Simulation summary

monoclinic Hg3S2Se (Cm), neutral selenium monovacancy (V(Se)), 36 atoms per supercell, pure elements as reference / DFT-LDA (remark: doubtful: it includes the strain energy of another functional's geometry) / formation energy E_f: 2.21 eV